PET-MAD-S 1.6 (machine-learned potential) predicts that In2GaAs3 (P3m1) has a formation energy from the elements of -0.4 eV atom⁻¹. GGA-PBEsol predicts that ordered Zr0.5Ti0.5N (P-6m2) has a formation energy from the elements of -2.0 eV atom⁻¹.